crystal & case & method & remark & isotropic ²⁹Si hyperfine coupling a [MHz] & axial ²⁹Si hyperfine coupling b (A∥ = a + 2b) [MHz] \\
\hline
c-Si & interstitial Co, charge 0, spin 1/2, about D3d symmetry, nucleus: Si with 4 Si at 2.36 to 2.37 Å, 3.52 Å from the atom with the most spin, mean of 2 alike & DD-PBE0 on HSE06 geometries & not HSE06's ground state; the isotropic part lacks core polarization & -9.62 & -0.48 \\
3C-SiC & Si-site Ru, 3C polytype, charge +1, spin 1/2, about D2d symmetry, nucleus: Si with 4 C at 1.88 to 1.89 Å, 5.35 Å from the atom with the most spin, mean of 4 alike & hybrid DFT (HSE06) & the isotropic part lacks core polarization & -1.07 & -0.26 \\